Calculated properties

DFT-PBEsol run on RbBa2TaO5 in Immm, on the lattice of RbSr2TaO5 finished: min. optical phonon freq. at Γ (imag. as negative) = 75.32 cm⁻¹, average electronic part of the relative permittivity = 4.363, long-wavelength index of refraction (isotropic average) = 2.089
r2SCAN+D3(BJ) run on tungsten thiotetrachloride (WSCl4) in P-1, at 2 GPa finished: min. optical phonon freq. at Γ (imag. as negative) = 57.31 cm⁻¹
r2SCAN+D4 run on Bi2S2BrI in Pmm2 finished: min. optical phonon freq. at Γ (imag. as negative) = -26.18 cm⁻¹, average electronic part of the relative permittivity = 8.562, long-wavelength index of refraction (isotropic average) = 2.926
DFT (LDA) run on NaClF6 in R-3 (remark: doubtful: it relaxed to a cell whose proportions differ from the given one's by over 8%) finished: min. optical phonon freq. at Γ (imag. as negative) = 54.57 cm⁻¹
RPA@PBEsol run on Fe3Al2Sn in P-3m1 (remark: doubtful: it includes the strain energy of another functional's geometry) finished: enthalpy of formation = -0.06 eV atom⁻¹
DFT-PBEsol run on CaZnCl4 in I41/a finished: c44 = 12.59 GPa, highest phonon frequency at q = 0 for the cell used in the calculation = 295.1 cm⁻¹, Poisson's ratio ν_H in the Hill approximation = 0.334, polycrystalline longitudinal sound velocity = 4.545 km s⁻¹, transverse wave speed c_T in a polycrystalline solid = 2.271 km s⁻¹, θ_D from elastic constants = 268.1 K
HSE06+D3 run on fluorine (F) in P63/m, at 2 GPa finished: calculated lowest direct band-gap energy E_dir = 6.566 eV
DFT-PBEsol run on PTeSe in C2/m (remark: without LO-TO splitting) finished: highest-frequency Γ mode without LO–TO splitting = 341 cm⁻¹
vdW-DF-cx run on Cs2LaBiTe4 in P2/m (remark: doubtful) finished: CBM effective mass = 0.26 mₑ
DFT-PBEsol run on MgMo2O4 in Fd-3m, at 3 GPa (remark: without LO-TO splitting) finished: highest-frequency Γ mode without LO–TO splitting = 765 cm⁻¹
MS-B86bl run on cadmium oxide (CdO) in I4/m, +1.2% uniaxial strain along [100] finished: calculated energy gap = 0.51 eV; vs measured: unstrained CdO (rocksalt, Fm-3m): band gap = 0.84 eV (300 K, indirect)
DFT (r2SCAN) run on NiPtPd8Bi2 in C2/m, at 3 GPa finished: min. optical phonon freq. at Γ (imag. as negative) = 70.40 cm⁻¹
DFT (r2SCAN) run on Ta2WNb2C5 in P3m1 (remark: doubtful) finished: phonon-induced electrical resistivity parallel to the basal plane at room temperature = 76.67 uOhm cm, phonon-limited resistivity along the c axis at room temperature = 301.7 uOhm cm, electron-phonon coupling constant λ = 1.910, electronic MFP λ_e (T = 300 K) = 1.214 nm
DFT (r2SCAN) run on ScNiZn4 in P-6m2 finished: phonon-induced electrical resistivity parallel to the basal plane at room temperature = 45.48 uOhm cm, phonon-limited resistivity along the c axis at room temperature = 23.40 uOhm cm, electron-phonon coupling constant λ = 0.643, electronic MFP λ_e (T = 300 K) = 4.921 nm
vdW-DF-cx run on CdHgZn2S4 in P-42m finished: enthalpy of formation = -0.71 eV atom⁻¹
TASK run on SnInBiSe in P3m1 finished: harmonic mean of the directional hole effective masses = 0.236 mₑ
HSE12s run on TaNbAsP in Pmm2, -3% biaxial strain in the (001) plane finished: volume per atom = 15.9 Å3/atom
rev-vdW-DF2 run on WTeCl4 in P-1 finished: min. optical phonon freq. at Γ (imag. as negative) = 31.36 cm⁻¹
DFT-PBEsol run on Cd2Hg2SSe3 in P3m1 finished: shear modulus (VRH average) = 14.43 GPa, polycrystalline Young's modulus (Hill) = 39.71 GPa, c11 = 73.65 GPa, c12 = 46.49 GPa, c13 = 38.61 GPa, c33 = 84.69 GPa
PBEsol+DMFT run on TiPt3S3Se5 in Pm, on the lattice of ZrPt3S3Se5 finished: highest long-lived on-site d-electron moment in the paramagnetic (PM) phase = 0.048 μB, largest instantaneous d-shell magnetic moment = 1.445 μB
HSEsol run on In2PdNi in P4/mmm, +2.25% shear strain between [001] and [100] (remark: without LO-TO splitting) finished: highest-frequency Γ mode without LO–TO splitting = 201 cm⁻¹
DFT (r2SCAN) run on BaCa3Zn4Ge4 in C2/m, -0.8% uniaxial strain along [001] finished: a-axis lattice constant = 18.89 Å, lattice parameter b = 4.311 Å, length of lattice vector c = 7.391 Å, mass density = 4.852 g/cm³, average nearest-neighbor distance ⟨d_NN⟩ = 2.720 Å, shortest bond length from Ca to its first coordination sphere = 3.158 Å
PET-OMAD-S (machine-learned potential) run on InGa4Sb5 in R3m, at 4.5 GPa (remark: without LO-TO splitting) finished: highest-frequency Γ mode without LO–TO splitting = 236 cm⁻¹
DFT-PBEsol run on indium phosphate (InPO4) in F-43m finished: total (electronic + ionic) dielectric constant = 4.1